| formula | symmetry | system | method | remark | calculated energy gap [eV] | experiment |
|---|---|---|---|---|---|---|
| trigonal Sr2TeI2 | P-3m1 | under biaxial strain of +1% in the (0001) plane | MS1 | - | 3.31 | - |
| Ti2TaNbC4 | Pmm2 | - | hybrid DFT (HSE06) | - | 0.00 | - |
| orthorhombic PdSe2 | Pbca | ε = +2% along [100], all other strain components zero | optPBE-vdW | - | 0.00 | unstrained PdSe2 (distorted pyrite-type orthorhombic, Pbca): band gap = 0.4 eV |
| orthorhombic ZnNiRuY2 | Imm2 | - | hybrid DFT (HSE06) | - | 0.00 | - |
| rhombohedral Ca3SiO5 | R3m | -3.6% biaxial strain in the (10-10) plane | DD-RSH-CAM | - | 6.63 | - |
| O | Cmcm | at 6 GPa | r2SCAN+D4 | - | 1.03 | - |
| Cs2LaBiSe4 | P2/m | - | TPSSh | - | 2.29 | - |
| monoclinic TlCl2Br | Cm | under 1.5 GPa | HSE06+D3 | - | 2.97 | - |
| BaO2 | C2/m | on the lattice of SrO2 | SCAN | - | 2.52 | - |
| tetragonal KP3 | I4/mcm | - | r2SCAN0 | - | 2.13 | - |
| hexagonal SrHOI | P63mc | under biaxial strain of -2% in the (0001) plane | hybrid DFT (HSE06) | - | 4.52 | - |
| Cu2CdPbS2Se2 | C2 | on the lattice of Cu2CdGeS2Se2 | HISS+SOC | doubtful | 0.76 | - |
| VPt2S6 | C2/m | on the lattice of SnPt2S6 | PBEsol+DMFT | - | 0.00 | - |
| tetragonal GaHg2NaS4 | I-42m | - | r2SCAN0+SOC | - | 2.64 | - |
| cubic Ag5Sr | F-43m | under 1.5 GPa | HISS | - | 0.00 | - |
| hexagonal RbBrF2 | P63/mmc | [0001]–[1-100] shear strain: +0.75% | DD-RSH-CAM | - | 8.04 | - |